First-principles data

Crystal  Space group  Functional  Total magnetic moment per atom [μB/atom]
CePd2Al8  C2/m  rVV10  0.1